DFT-HSE06 run on tetragonal rubidium lithium gallium sulfide (RbLiGa2S4) (space group I-4), biaxial ε∥ = +2%, (100) plane finished: lowest Γ-point phonon frequency excluding acoustic modes (imaginary reported as negative) = -36.93 cm^-1